Calculated properties

Calculations on an I4_1/amd HfSiO4(101)/Pa-3 ZnSe2(110) stack with r2SCAN+rVV10 yield a work of separation of 0.573 J m⁻², a shortest interatomic distance across the interface of 2.83 Å and an interface dipole potential of 0.801 eV. With r2SCAN+rVV10, we obtain for Fm-3m TiN(100) on R-3m Sr3P2O8(01-12) (remark: this method failed a lab check: work of separation) a work of separation of 0.780 J m⁻². Calculations on a Fm-3m Pd(110)/Fd-3m La2Hf2O7(110) stack with r2SCAN+rVV10 (remark: this method failed a lab check: work of separation) yield a work of separation of 1.14 J m⁻². Calculations on a Fd-3m C(100)/Fd-3m Ge(100) stack with r2SCAN+rVV10 yield a work of separation of 3.42 J m⁻² and a shortest interatomic distance across the interface of 1.96 Å. With r2SCAN+rVV10, we obtain for an Imma BaAg2(112)/Im-3m W(110) stack a work of separation of 2.33 J m⁻², a shortest interatomic distance across the interface of 2.72 Å and a contact potential V_c of -2.18 eV. Calculations on I4/mcm Mo5Ge3(101) on P42/mnm TaO2(100) with r2SCAN+rVV10 yield a work of separation of 2.17 J m⁻², a shortest interatomic distance across the interface of 2.03 Å and a contact potential V_c of -0.188 eV. With r2SCAN+rVV10, we obtain for the Cu3Au(111)/Ta2O5(100) interface (remark: this method failed a lab check: a work of adhesion's change between two substrates) a work of separation of 0.670 J m⁻², a W_ad (capped at 2γ_metal) of 0.673 J m⁻² and a wetting angle θ of 126 degrees. Calculations on a C2/m SrBi2O4(100)/Fm-3m MgO(100) stack with r2SCAN+rVV10 yield a work of separation of 0.341 J m⁻², a shortest interatomic distance across the interface of 2.75 Å and an interface dipole potential of -0.269 eV.